Task: estimate the ωB97M-V//ωB97X-D3(BJ) result for gaseous [CuBr]2 (name: copper monobromide dimer).
Answer: change in the cation's energy on relaxing from the neutral's geometry -0.27 eV and change in the anion's energy on relaxing from the neutral's geometry (the anion is rearranged) -0.93 eV

Q: What does ωB97M-V//ωB97X-D3(BJ) give for gaseous Ga(iPr)3 (name: triisopropylgallium)?
A: The change in the cation's energy on relaxing from the neutral's geometry is -0.84 eV.

Q: What does ωB97M-V//ωB97X-D3(BJ) give for gaseous Al(NEt2) (name: (diethylamido)aluminium)?
A: The change in the cation's energy on relaxing from the neutral's geometry is -0.21 eV.

Q: What does ωB97M-V//ωB97X-D3(BJ) give for gaseous SeO2Br (name: bromodioxoselenium) (remark: spin-contaminated)?
A: The change in the cation's energy on relaxing from the neutral's geometry (the cation is rearranged) is -2.07 eV.

Task: estimate the ωB97M-V//ωB97X-D3(BJ) result for gaseous TaCl(NH2) (name: amidochlorotantalum) (remark: a ground state's spin is unsure; spin-contaminated).
Answer: change in the cation's energy on relaxing from the neutral's geometry -0.27 eV and change in the anion's energy on relaxing from the neutral's geometry -0.11 eV

Q: What does ωB97M-V//ωB97X-D3(BJ) give for gaseous TiCl(OMe)2 (name: chlorodimethoxotitanium)?
A: The change in the cation's energy on relaxing from the neutral's geometry is -0.33 eV.

Task: estimate the ωB97M-V//ωB97X-D3(BJ) result for gaseous Ni(EtCp)(OH) (name: (ethylcyclopentadienyl)(hydroxo)nickel) (remark: spin-contaminated).
Answer: change in the cation's energy on relaxing from the neutral's geometry -0.25 eV

Task: estimate the ωB97M-V//ωB97X-D3(BJ) result for gaseous Mo(C2H4) (name: (ethylene)molybdenum).
Answer: change in the cation's energy on relaxing from the neutral's geometry -0.58 eV

Q: What does ωB97M-V//ωB97X-D3(BJ) give for gaseous InI3 (name: indium triiodide)?
A: The change in the cation's energy on relaxing from the neutral's geometry is -0.60 eV and the change in the anion's energy on relaxing from the neutral's geometry is -1.25 eV.

Q: What does ωB97M-V//ωB97X-D3(BJ) give for gaseous CBrI3 (name: bromotriiodomethane)?
A: The change in the cation's energy on relaxing from the neutral's geometry (the cation is rearranged) is -0.24 eV and the change in the anion's energy on relaxing from the neutral's geometry is -0.54 eV.

Task: estimate the ωB97M-V//ωB97X-D3(BJ) result for gaseous MoCpF2 (name: (cyclopentadienyl)difluoromolybdenum) (remark: a ground state's spin is unsure).
Answer: change in the cation's energy on relaxing from the neutral's geometry -0.65 eV and change in the anion's energy on relaxing from the neutral's geometry -0.12 eV

Q: What does ωB97M-V//ωB97X-D3(BJ) give for gaseous BMe3(NH3) (name: amminetrimethylboron)?
A: The change in the cation's energy on relaxing from the neutral's geometry is -1.10 eV.

Q: What does ωB97M-V//ωB97X-D3(BJ) give for gaseous Fe(CO)2(NO)2 (name: dicarbonyldinitrosyliron) (remark: spin-contaminated)?
A: The change in the cation's energy on relaxing from the neutral's geometry is -1.09 eV and the change in the anion's energy on relaxing from the neutral's geometry is -0.78 eV.

Task: estimate the ωB97M-V//ωB97X-D3(BJ) result for gaseous GaH3(thf) (name: trihydrido(tetrahydrofuran)gallium).
Answer: change in the cation's energy on relaxing from the neutral's geometry -1.16 eV

Q: What does ωB97M-V//ωB97X-D3(BJ) give for gaseous CaF (name: calcium monofluoride)?
A: The change in the cation's energy on relaxing from the neutral's geometry is -0.06 eV and the change in the anion's energy on relaxing from the neutral's geometry is -0.03 eV.

Task: estimate the ωB97M-V//ωB97X-D3(BJ) result for gaseous ScMe (name: methylscandium) (remark: spin-contaminated; not a one-electron transition, so may not be a spectrum's first strong band).
Answer: change in the cation's energy on relaxing from the neutral's geometry 0.00 eV

Q: What does ωB97M-V//ωB97X-D3(BJ) give for gaseous Hf(SH)3 (name: tris(sulfanyl)hafnium)?
A: The change in the cation's energy on relaxing from the neutral's geometry is -0.36 eV and the change in the anion's energy on relaxing from the neutral's geometry (the anion is rearranged) is -2.41 eV.

Q: What does ωB97M-V//ωB97X-D3(BJ) give for gaseous c-C4H2F4 (name: 3,3,4,4-tetrafluorocyclobutene)?
A: The change in the cation's energy on relaxing from the neutral's geometry (the cation is rearranged) is -1.36 eV.

Q: What does ωB97M-V//ωB97X-D3(BJ) give for gaseous [AlH3]2 (name: aluminium trihydride dimer)?
A: The change in the cation's energy on relaxing from the neutral's geometry is -1.40 eV.

Q: What does ωB97M-V//ωB97X-D3(BJ) give for gaseous Ga(NCO)3 (name: tris(isocyanato)gallium)?
A: The change in the cation's energy on relaxing from the neutral's geometry is -0.61 eV and the change in the anion's energy on relaxing from the neutral's geometry is -1.82 eV.

Q: What does ωB97M-V//ωB97X-D3(BJ) give for gaseous GeF4(OMe2) (name: (dimethyl ether)tetrafluorogermanium)?
A: The change in the cation's energy on relaxing from the neutral's geometry (the cation is in loosely held pieces) is -1.53 eV.

Task: estimate the ωB97M-V//ωB97X-D3(BJ) result for gaseous Ti(OtBu) (name: (tert-butoxo)titanium) (remark: a ground state's spin is unsure).
Answer: change in the cation's energy on relaxing from the neutral's geometry (the cation is rearranged) 0.05 eV and change in the anion's energy on relaxing from the neutral's geometry -0.21 eV

Task: estimate the ωB97M-V//ωB97X-D3(BJ) result for gaseous (CF3)2CHOH (name: hexafluoroisopropanol).
Answer: change in the cation's energy on relaxing from the neutral's geometry -0.79 eV

Q: What does ωB97M-V//ωB97X-D3(BJ) give for gaseous SiCpCl2 (name: dichloro(cyclopentadienyl)silicon)?
A: The change in the cation's energy on relaxing from the neutral's geometry is -1.96 eV and the change in the anion's energy on relaxing from the neutral's geometry is -1.06 eV.

Q: What does ωB97M-V//ωB97X-D3(BJ) give for gaseous AsH2(tBu) (name: (tert-butyl)arsine)?
A: The change in the cation's energy on relaxing from the neutral's geometry is -0.54 eV.

Task: estimate the ωB97M-V//ωB97X-D3(BJ) result for gaseous Bi(NMe2)2 (name: bis(dimethylamido)bismuth).
Answer: change in the cation's energy on relaxing from the neutral's geometry -0.53 eV and change in the anion's energy on relaxing from the neutral's geometry -0.37 eV

Q: What does ωB97M-V//ωB97X-D3(BJ) give for gaseous GeCl2(thf) (name: dichloro(tetrahydrofuran)germanium)?
A: The change in the cation's energy on relaxing from the neutral's geometry is -0.73 eV.

Task: estimate the ωB97M-V//ωB97X-D3(BJ) result for gaseous GaI2 (name: gallium diiodide).
Answer: change in the cation's energy on relaxing from the neutral's geometry -0.94 eV and change in the anion's energy on relaxing from the neutral's geometry -0.73 eV

Q: What does ωB97M-V//ωB97X-D3(BJ) give for gaseous GaMe2(NC4H8) (name: dimethyl(pyrrolidino)gallium)?
A: The change in the cation's energy on relaxing from the neutral's geometry is -0.62 eV.

Q: What does ωB97M-V//ωB97X-D3(BJ) give for gaseous CHBr (name: bromomethylene) (remark: a ground state's spin is unsure)?
A: The change in the cation's energy on relaxing from the neutral's geometry is -0.62 eV and the change in the anion's energy on relaxing from the neutral's geometry is -0.26 eV.

Task: estimate the ωB97M-V//ωB97X-D3(BJ) result for gaseous AlMe2Br (name: bromodimethylaluminium).
Answer: change in the cation's energy on relaxing from the neutral's geometry -0.50 eV

Task: estimate the ωB97M-V//ωB97X-D3(BJ) result for gaseous Co(CO)(NO)(SMe2) (name: carbonyl(dimethyl sulfide)(nitrosyl)cobalt) (remark: spin-contaminated).
Answer: change in the cation's energy on relaxing from the neutral's geometry -0.32 eV